Calculated properties

r2SCAN meta-GGA run on CaO (P63/mmc), (10-10) surface finished: ionization potential = 2.75 eV
r2SCAN meta-GGA run on KB4CN3 (P-6m2), V(N)^{0} finished: change of the net moment by a vacancy = 1 μB
HSEsol run on CuPb3K5I12 (Pm) finished: net magnetic moment = 0.00 μB per atom
r2SCAN meta-GGA run on Sn2Pd3Ge (P2_1/c) finished: density = 9.46 g/cm³, energy above competing phases = 25 meV/atom, cohesive energy = 4.23 eV/atom, states at Fermi level = 0.25 per eV per atom
r2SCAN meta-GGA run on Sr2(SO4)2·H2O (P31) finished: volume = 12.9 Å³ per atom
r2SCAN meta-GGA run on Pd2Ni3 (R-3m) finished: volume = 12.6 Å³ per atom
DD-r2SCANH with spin-orbit coupling run on Pb2O3 (P21/c) finished: excess of the least direct gap over the band gap by DD-r2SCANH = 0.16 eV
r2SCAN meta-GGA run on GaRh2RuMnSi (P3m1) finished: bulk modulus = 224 GPa